DFT results

RbTl3Cr2Cl9 [P-3m1] by HSE06 => calculated smallest valence-to-conduction band separation at the same k-point 0.50 eV, calculated E_g (with SOC) 0.50 eV
PuSc2YO8 [Cmmm, #65] by HSE06 => calculated smallest valence-to-conduction band separation at the same k-point 2.71 eV
AgKC2 [P4/mmm, #123] by r²SCAN => calculated smallest valence-to-conduction band separation at the same k-point 2.76 eV
AlCaSiH [P3m1, #156] by HSE06 => calculated smallest valence-to-conduction band separation at the same k-point 1.69 eV, calculated E_g (with SOC) 0.89 eV
Ti2La2O5Se2 [C2/m, #12] by HSE06 => calculated smallest valence-to-conduction band separation at the same k-point 1.66 eV, calculated E_g (with SOC) 1.49 eV, calculated smallest same-k valence-to-conduction gap with SOC 1.49 eV
Ti2Pu2O5S2 [I4/mmm, #139] by HSE06 => calculated smallest valence-to-conduction band separation at the same k-point 0.23 eV
OsBa2RbO5 [Immm, #71] by r²SCAN => calculated smallest valence-to-conduction band separation at the same k-point 1.34 eV, calculated E_g (with SOC) 1.16 eV
HgIn2PaI6 [R3] by r2SCAN+rVV10 => calculated smallest valence-to-conduction band separation at the same k-point 1.10 eV, calculated E_g (with SOC) 0.89 eV
BiNaFr2Br6 [Fm-3m, #225] by HSE06 => calculated smallest valence-to-conduction band separation at the same k-point 4.09 eV, calculated E_g (with SOC) 3.10 eV, calculated smallest same-k valence-to-conduction gap with SOC 3.39 eV
BaBiO5As [P-1, #2] by HSE06 => calculated smallest valence-to-conduction band separation at the same k-point 4.75 eV, calculated E_g (with SOC) 4.41 eV, calculated smallest same-k valence-to-conduction gap with SOC 4.41 eV
VNa3K3Cl8 [R-3m, #166] by HSE06 => calculated smallest valence-to-conduction band separation at the same k-point 4.23 eV
palladium sulfate [C2/c, #15] by GW (G0W0 from r2SCAN) => calculated smallest valence-to-conduction band separation at the same k-point 3.41 eV, quasiparticle weight at the valence band maximum 0.71, quasiparticle renormalization factor Z at the CBM 0.72, calculated E_g (with SOC) 3.39 eV, calculated smallest same-k valence-to-conduction gap with SOC 3.39 eV
Ca5Sn2P6 [Pbam] by HSE06 => calculated smallest valence-to-conduction band separation at the same k-point 1.28 eV, calculated E_g (with SOC) 1.19 eV, calculated smallest same-k valence-to-conduction gap with SOC 1.27 eV
silicon disulfide [P2_1/c, #14] by HSE06 => calculated smallest valence-to-conduction band separation at the same k-point 4.12 eV, calculated E_g (with SOC) 4.12 eV
C24H37AuCl4O10 [P-1] by HSE06 => calculated smallest valence-to-conduction band separation at the same k-point 1.28 eV, calculated E_g (with SOC) 1.24 eV, calculated smallest same-k valence-to-conduction gap with SOC 1.34 eV
Sr4AsPCl2 [P2/m, #10] by HSE06 => calculated smallest valence-to-conduction band separation at the same k-point 2.02 eV, calculated E_g (with SOC) 1.99 eV